| Formula | System | Theory | Remark | Result |
|---|---|---|---|---|
| hydroxylated m-ZrO₂(001) slab with 7.5 bridge-bonded OH per nm² of surface | Cl atom (in AlCl2; bonded to Al, and to Zr of the surface; accepting an H bond from O) of the adsorbed product of the step O-H* + AlCl3 → O-AlCl2* + HCl, at a coverage of 0.93/nm² | r2SCAN ΔSCF on r2SCAN+rVV10 geometries | its lab check passed, but had no case like this; the product may have lower forms | binding energy Eb of the chlorine 2p3/2 level with respect to the vacuum level of the surface without adsorbates (calibrated to one measured line) 203.57 eV |
| clean m-HfO₂(001) | Cl atom (in AlCl2; bonded to Al) of reacted AlCl3 (split into AlCl2 (on Hf and O) and Cl (on Hf)), at a coverage of 0.95/nm² | r2SCAN ΔSCF on r2SCAN+rVV10 geometries | its lab check passed, but had no case like this; the surface is metastable, as it has a lower form; other products may be lower | binding energy Eb of the chlorine 2p3/2 level with respect to the vacuum level of the surface without adsorbates (calibrated to one measured line) 204.00 eV |
| TiN(100) (clean surface) | Cl atom (bonded to Ga, and to Ti of the surface) of intact adsorbed GaCl3, at a coverage of 0.86/nm² | PBEsol ΔSCF on r2SCAN+rVV10 geometries | its lab check passed, but had no case like this; partly dissociated, with a bond stretched by over 18%; at best metastable, as a reacted form is lower | BE(Cl 2p3/2) relative to the Fermi edge with single-line experimental calibration 198.43 eV |
| Ir(111), with a quarter layer of O in fcc hollows (2×2) | Cl atom (bonded to Al, and to Ir of the surface) of intact adsorbed AlMeCl2, coverage 0.98 per nm² | RPBE ΔSCF on r2SCAN+rVV10 geometries | its lab check passed, but had no case like this; at best metastable, as a reacted form is lower | BE(Cl 2p3/2) relative to the Fermi edge with single-line experimental calibration 198.46 eV |
| o-Hf₀.₅Zr₀.₅O₂ layer with TiN(111) contacts on both sides and a surplus of 5.6 O atoms per nm² | added Cl atom (bonded to 3 Ti at 2.35 to 2.63 Å and 2 Hf at 2.42 to 2.56 Å; 1.5 Å into the orthorhombic Hf0.5Zr0.5O2 from the electrode's outer plane that the polarization points towards) at Cl on O's site (1.5 Å into the orthorhombic Hf0.5Zr0.5O2 from the electrode's outer plane that the polarization points towards) in a stack | LAK ΔSCF on r2SCAN geometries | atoms' shifts narrowly missed their lab check; one small model of the interface; the oxide has a head-to-head domain wall; the oxide's binding energies are probably too high | Cl 2p3/2 XPS peak position in binding energy (EF = 0, calibrated to one measured peak) 202.07 eV |
| adsorbate-free CoSi₂(111) cut to expose an intact Si-Co-Si sandwich layer | Cl atom (bonded to Sn; one of 2 alike) of intact adsorbed SnCl4, at a coverage of 0.91/nm² | r2SCAN ΔSCF on r2SCAN+rVV10 geometries | its lab check passed, but had no case like this; partly dissociated, with a bond stretched by over 18%; at best metastable, as a reacted form is lower | BE(Cl 2p3/2) relative to the Fermi edge with single-line experimental calibration 198.05 eV |
| hydroxylated anatase TiO2(001), with 4.7 terminal OH per nm² | Cl atom (bonded to Ti; accepting an H bond from O; one of 2 alike) of intact adsorbed TiCl4, coverage 0.78 per nm² | PBEsol ΔSCF on r2SCAN+rVV10 geometries | its lab check passed, but had no case like this; the real surface's full reconstruction is left out; a bond of the surface opens | binding energy Eb of the chlorine 2p3/2 level with respect to the vacuum level of the surface without adsorbates (calibrated to one measured line) 204.23 eV |
| GaN(101̄0) (clean surface) | Cl atom (bonded to Si, and to Ga of the surface) of intact adsorbed SiMe3Cl, at a coverage of 1.01/nm² | HSE06 ΔSCF on r2SCAN+rVV10 geometries | its lab check passed, but had no case like this; at best metastable, as a reacted form is lower | binding energy Eb of the chlorine 2p3/2 level with respect to the vacuum level of the surface without adsorbates (calibrated to one measured line) 205.39 eV |
| bare Si(100), with buckled dimers (p(2×2)) | Cl atom (bonded to Si of the surface) of the adsorbed product of the step SiCl3* → SiCl2* + Cl* (earlier: Si2Cl6 dissociates at its bond to SiCl3; SiCl3 = trichlorosilyl), coverage 0.85 per nm² | r2SCAN ΔSCF on r2SCAN+rVV10 geometries | its lab check passed, but had no case like this; the product may have lower forms | binding energy Eb of the chlorine 2p3/2 level with respect to the vacuum level of the surface without adsorbates (calibrated to one measured line) 204.00 eV |
| SiO₂ on polar GaN surfaces | added Cl atom (bonded to 2 Ga at 2.34 to 2.46 Å with an angle of 76°; 1.0 Å into the amorphous SiO2 from the interface at the Ga face (0001) of GaN) at a Ga dangling bond (backed by three N) with added Cl (charge 0; 0.1 Å into the amorphous SiO2 from the interface at the Ga face (0001) of GaN) in a stack | HSE06 ΔSCF | atoms' shifts narrowly missed their lab check; one small model of the interface | chlorine 2p3/2 core-electron binding energy (ref. GaN VBM, single-line experimental calibration) 196.64 eV |
| bare Ta(110) slab | Cl atom (bonded to 3 Ta of the surface; one of 2 alike) of the adsorbed product of the step SiH2Cl* → SiH2* + Cl* (earlier: SiH2Cl2 dissociates at its bond to Cl), at a coverage of 0.81/nm² | PBEsol ΔSCF on r2SCAN+rVV10 geometries | its lab check passed, but had no case like this; the product may have lower forms | BE(Cl 2p3/2) relative to the Fermi edge with single-line experimental calibration 199.75 eV |
| Si4O5N2 on Si(001) | added Cl atom (bonded to 1 Si at 2.07 Å; 4.3 Å into the amorphous Si4O5N2 from the interface) at a Si dangling bond (backed by two N and one O) with added Cl (charge 0; 4.2 Å into the amorphous Si4O5N2 from the interface) in a stack | PBEsol ΔSCF on HSE06 geometries | atoms' shifts narrowly missed their lab check; one small model of the interface | Cl 2p3/2 BE (vs. Si VBM, calibrated to one measured peak) 199.30 eV |
| β-phase Ga₂O₃ (010) facet with a hydroxyl layer of 5.8 terminally bound and 5.8 bridge-bonded OH per nm² | Cl atom (in Cl5Si2; bonded to Si; accepting an H bond from O) of the adsorbed product of the step O-H* + Si2Cl6 → O-Si(SiCl3)Cl2* + HCl (SiCl3 = trichlorosilyl), at a coverage of 0.73/nm² | PBEsol ΔSCF on r2SCAN+rVV10 geometries | its lab check passed, but had no case like this; the product may have lower forms | binding energy Eb of the chlorine 2p3/2 level with respect to the vacuum level of the surface without adsorbates (calibrated to one measured line) 203.35 eV |
| (0001) surface of β-Si₃N₄ with 6.0 F/nm² and 6.0 NH/nm² | Cl atom (bonded to Hf; one of 4 alike) of intact adsorbed HfCl4, at a coverage of 0.67/nm² | PBEsol ΔSCF on r2SCAN+rVV10 geometries | its lab check passed, but had no case like this | binding energy Eb of the chlorine 2p3/2 level with respect to the vacuum level of the surface without adsorbates (calibrated to one measured line) 204.69 eV |
| AlN(0001), with three F for every four top Al atoms | Cl atom (bonded to Al of the surface) of reacted SiH2Cl2 (split into ClH2Si (on Al and F) and Cl (on Al)), coverage 1.00 per nm² | r2SCAN ΔSCF on r2SCAN+rVV10 geometries | its lab check passed, but had no case like this; the slab has an unscreened polarization field; the slab's own field lowers the top's lines by roughly 0.55 eV against the substrate's; other products may be lower | binding energy Eb of the chlorine 2p3/2 level with respect to the vacuum level of the surface without adsorbates (calibrated to one measured line) 204.30 eV |
| W(110), with half a layer of O in threefold hollows (2×1) | Cl atom (in Cl3Hf; bonded to Hf, and to W of the surface) of reacted HfCl4 (split into Cl3Hf (on O and W) and Cl (on W)), coverage 0.88 per nm² | PBEsol ΔSCF on r2SCAN+rVV10 geometries | its lab check passed, but had no case like this; other products may be lower | BE(Cl 2p3/2) relative to the Fermi edge with single-line experimental calibration 199.06 eV |